compound  symmetry  case  theory  remark  result
(Sb + N)-doped rutile TiO2 (16-f.u. cell, 1 Ti replaced with Sb, 1 O replaced with N)  -  energetically lowest arrangement found, zero-stress geometry, Fmm2, a_rutile ≤ b_rutile, monodomain at 0 K, strain-clamped  DFT (LDA)  the same calculation in r2SCAN+rVV10 missed its lab check; functionals disagree on whether it's polar; the cell is polar, so this may be a frozen ferroelectric's response; undoped rutile TiO2 comes out much too soft  lowest principal static permittivity 145; middle principal static permittivity 166; highest principal static permittivity 435
amorphous SiO2 with 4.1 F per nm²  -  etch step (*O)SiF3 + H2O(g) → *OH + SiF3(OH)(g) (H2O breaking the last Si-O back bond; once the site has reacted with 2 HF), at the Si that starts bonded to F at 1.56, F at 1.57, F at 1.57 and O at 1.60 Å, whose 1.60 Å bond breaks, 1.45 nm² cell  transition-state theory on HSE06-D3(BJ)//r2SCAN+rVV10 with a ωB97M-V cluster correction  r2SCAN+rVV10 missed its lab check on barriers; one patch of a glass that a learned potential made; one site of one small amorphous model; the surface is metastable, as it has a lower form  log10 of the rate of crossing the barrier in s⁻¹ (from the gas at 1 Torr, per free site, 25 °C) -10.2; log10 of the rate of crossing the barrier in s⁻¹ (from the gas at 1 Torr, per free site, 250 °C) -5.1; log10 of the rate of crossing the barrier in s⁻¹ (from the gas at 1 Torr, per free site, 600 °C) -2.3; log10 of the rate constant of crossing the barrier in s⁻¹ (from the adsorbed state, 25 °C) -8.3; log10 of the rate constant of crossing the barrier in s⁻¹ (from the adsorbed state, 250 °C) 0.2; log10 of the rate constant of crossing the barrier in s⁻¹ (from the adsorbed state, 600 °C) 4.6
monoclinic ZrO2  P21/c, No. 14  interstitial Ag atom, at the lowest point of the migration energy curve  DFT-HSE06  a rival form or path lies close; not checked against measurements  relaxation volume (charge +2, Fermi level at the valence band top) 11.9 Å³; relaxation volume (charge +2, Fermi level at the conduction band bottom) 10.8 Å³
polar orthorhombic (Pca21) ZrO2 with Ga on 3.12% of the cation sites and V on 3.12% of the cation sites  -  stress-free, one quasi-random Zr30GaVO64 cell, uniform polarization reversal with the polar and spacer layers swapping roles  HSE06 on r2SCAN+rVV10 geometries  -  computed band gap (at the transition state) 3.58 eV
gaseous Ir(PF3)3  -  name: tris(trifluorophosphine)iridium  binary-encounter-Bethe (BEB) theory on G0W0 levels//ωB97X-D3(BJ)  not checked against measurements  total electron-impact ionization cross section at 8 eV 0.00275 Å²; total electron-impact ionization cross section at 10 eV 0.376 Å²; total electron-impact ionization cross section at 12 eV 1.31 Å²; total electron-impact ionization cross section at 15 eV 2.80 Å²; total electron-impact ionization cross section at 20 eV 6.16 Å²; total electron-impact ionization cross section at 30 eV 13.4 Å²
CH adsorbed on Al-terminated γ-TiAl(110) precovered with 15.3 Al per nm²  -  1.37 nm² cell  r2SCAN+rVV10//rev-vdW-DF2  the same calculation in rev-vdW-DF2 missed its lab check on clean surfaces; the slab's lower magnetic state isn't used  formation energy (against CH4(g) and H2(g)) 1.17 eV; change in adsorption energy from the clean surface (positive if weaker) 0.42 eV
clean wurtzite ZnO(10-10)  -  ordered monolayer of the sulfonic acid C8H18O3S (R-SO3H → RSO3* + H*, R = octyl, H* on a surface anion), 2.98 molecules per square nanometre, with 1 in the computational cell  BEEF-vdW on rev-vdW-DF2 geometries  not checked against measurements  reaction energy per molecule (from the uncoated surface and the gas, negative if favourable) -3.14 eV
AlN(0001), with OH on three in four of the top Al atoms and H2O on the rest  -  N atom (in NH4, which has no bond to the surface; bonded to 4 H; donating 3 H bonds to O) of reacted NH3 (turned into NH4 (with H from the slab, with no bond to the surface)), coverage 1.00 per nm²  r2SCAN on r2SCAN+rVV10 geometries  the slab has an unscreened polarization field; the surface is metastable, as it has a lower form; other products may be lower  Bader charge of N (ground state) -1.36 e; Bader charge of N (with the core hole, counting its charge) -1.36 e; adsorbate's gain of Bader electrons with the core hole (which overstates the charge transfer) 0.21